Simulation summary

With PET-MAD-S 1.6 (machine-learned potential), we obtain for Si (Pm-3m) (+2.25% biaxial strain in the (001) plane, other dimensions held) a strain energy of 12.73 meV atom⁻¹ and an average in-plane stress (σxx + σyy)/2 (tensile > 0) of 5.404 GPa.
Calculations on RuZr5N5 (C2/m, no. 12) (ε_[100] = +1.5%, uniaxial) with SevenNet-l3i5 (machine-learned potential) yield a strain energy of 2.043 meV atom⁻¹ and an applied uniaxial stress (σ > 0 for tension) of 3.254 GPa.
Calculations on SnGe4S3Te2 (R3m) (+1.6% biaxial strain in the (0001) plane) with PET-OMAD-S (machine-learned potential) yield a strain energy of 2.827 meV atom⁻¹ and an average in-plane stress (σxx + σyy)/2 (tensile > 0) of 1.197 GPa.
With CHGNet 0.3.0 (machine-learned potential), we obtain for CsLaSTe (R3m, no. 160) (biaxially strained by -1.2% in the (0001) plane) a strain energy of 0.895 meV atom⁻¹ and an average in-plane stress (σxx + σyy)/2 (tensile > 0) of -0.329 GPa.
With MACE-MPA-0 (machine-learned potential), we obtain for Ti2Pt2InSb (I-42d, no. 122) (biaxially strained by +2.4% in the (001) plane) a strain energy of 11.71 meV atom⁻¹ and an average in-plane stress (σxx + σyy)/2 (tensile > 0) of 3.817 GPa.
Calculations on delta′-Ti2N (ε_[001] = +2.4%, uniaxial) with GFN1-xTB (tight binding) yield a strain energy of 3.032 meV atom⁻¹ and an applied uniaxial stress (σ > 0 for tension) of 3.051 GPa.
With DFT (PBEsol), we obtain for Fe2Co5Ni (I4/mmm, no. 139) (ε_[001] = -3%, uniaxial) a strain energy of 4.096 meV atom⁻¹ and an applied uniaxial stress (σ > 0 for tension) of -3.731 GPa.
Calculations on wurtzite-derived Mg2PN3 (biaxially strained by +2.4% in the (100) plane) with HSE06 hybrid DFT (remark: doubtful: two programs disagree under PBEsol) yield a strain energy of 11.51 meV atom⁻¹.
With DFT-LDA, we obtain for MnFeGe (Pmmn) (+2.4% biaxial strain in the (001) plane) a strain energy of 12.92 meV atom⁻¹ and an average in-plane stress (σxx + σyy)/2 (tensile > 0) of 6.822 GPa.
Calculations on La4PdO7 (C2/m, no. 12) (+1% axial strain along [001] at fixed cross-section) with r2SCAN meta-GGA yield a strain energy of 0.678 meV atom⁻¹ and an applied uniaxial stress (σ > 0 for tension) of 1.748 GPa.
Calculations on cubic CsPbCl3 (+1% equibiaxial strain in (001), other strain components zero) with CHGNet 0.3.0 (machine-learned potential) yield a strain energy of 1.214 meV atom⁻¹ and an average in-plane stress (σxx + σyy)/2 (tensile > 0) of 0.500 GPa.
With SevenNet-l3i5 (machine-learned potential), we obtain for Cu2ZnGa2S5 (Cm) (+1.2% biaxial strain in the (010) plane) a strain energy of 2.180 meV atom⁻¹ and an average in-plane stress (σxx + σyy)/2 (tensile > 0) of 1.491 GPa.
Calculations on Ga3Al2N4P (R3m, no. 160) (+2.4% axial strain along [0001] at fixed cross-section) with PET-OMAD-S (machine-learned potential) yield a strain energy of 7.065 meV atom⁻¹ and an applied uniaxial stress (σ > 0 for tension) of 7.400 GPa.
Calculations on Mg2Hf2Pt4SbAs3 (C2, no. 5) (-2.4% equibiaxial strain in (001), other strain components zero) with SevenNet-l3i5 (machine-learned potential) yield a strain energy of 19.19 meV atom⁻¹ and an average in-plane stress (σxx + σyy)/2 (tensile > 0) of -6.756 GPa.
With r²SCAN+rVV10, we obtain for FrAgSnCl2F4 (C2, no. 5) (+1.6% equibiaxial strain in (001), other strain components zero) a strain energy of 1.994 meV atom⁻¹ and an average in-plane stress (σxx + σyy)/2 (tensile > 0) of 0.769 GPa.
With EAM (force field), we obtain for CoPt2Ni9 (P4/mmm, no. 123) (ε_[100] = -0.8%, uniaxial) a strain energy of 0.262 meV atom⁻¹ and an applied uniaxial stress (σ > 0 for tension) of -0.916 GPa.
With GFN1-xTB (tight binding), we obtain for Ga4AlInN6 (Cmmm, no. 65) (+1.6% axial strain along [001] at fixed cross-section) a strain energy of 1.893 meV atom⁻¹ and an applied uniaxial stress (σ > 0 for tension) of 3.266 GPa.
With HSE06 hybrid DFT, we obtain for ZrPdSi (Pnma, no. 62) (biaxially strained by +4.5% in the (001) plane) a strain energy of 59.27 meV atom⁻¹ and an average in-plane stress (σxx + σyy)/2 (tensile > 0) of 11.90 GPa.
Calculations on C14 TiCr2 (P63/mmc, no. 194) (biaxially strained by -2.25% in the (10-10) plane) with r2SCAN meta-GGA (remark: doubtful) yield a strain energy of 14.99 meV atom⁻¹.
Calculations on Fe6PtPdNi2 (P4mm, no. 99) (biaxially strained by -1.5% in the (001) plane) with DFT (PBEsol) (remark: doubtful) yield a strain energy of 3.731 meV atom⁻¹.
With MACE-MPA-0 (machine-learned potential), we obtain for CrFePt6 (P4/mmm, no. 123) (+1.6% equibiaxial strain in (110), other strain components zero) a strain energy of 12.10 meV atom⁻¹ and an average in-plane stress (σxx + σyy)/2 (tensile > 0) of 7.681 GPa.
Calculations on Ir3Cd7 (Im-3m, no. 229) (biaxially strained by -1% in the (111) plane) with CHGNet 0.3.0 (machine-learned potential) yield a strain energy of 0.796 meV atom⁻¹ and an average in-plane stress (σxx + σyy)/2 (tensile > 0) of -0.661 GPa.
With r²SCAN+D3(BJ), we obtain for ZrSn2S4Se2 (C2/m) (+3% biaxial strain in the (001) plane) a strain energy of 17.97 meV atom⁻¹ and an average in-plane stress (σxx + σyy)/2 (tensile > 0) of 3.863 GPa.
With PET-MAD-S 1.6 (machine-learned potential), we obtain for TaPt6Pb (Amm2, no. 38) (biaxially strained by -1% in the (100) plane) a strain energy of 2.583 meV atom⁻¹ and an average in-plane stress (σxx + σyy)/2 (tensile > 0) of -2.530 GPa.